Q: What does DFT (r2SCAN) give for W_Al at the Σ5 (210)[001] STGB in L1₂ Al3Sc (lowest-energy site, one solute atom per 1.12 nm²)?
A: The shortest W-Al distance from the solute is 2.67 Å, the shortest W-Sc distance from the solute is 2.93 Å and the Voronoi volume of the W solute is 15.9 Å³.

Q: What does DFT (r2SCAN) give for Ni-substituting W at the [001] symmetric tilt Σ5 (310) grain boundary in CsCl-type NiAl (lowest-energy site, one solute atom per 0.78 nm²)?
A: The shortest W-Al distance from the solute is 2.62 Å, the shortest W-Ni distance from the solute is 2.73 Å, the Hirshfeld magnetic moment of the W solute is 0.00 μB and the Voronoi volume of the W solute is 14.5 Å³.